First-principles data

Li2ZnGeO4 (space group Pc) / DFT (r2SCAN) / magnetic moment: 0.00 μB per atom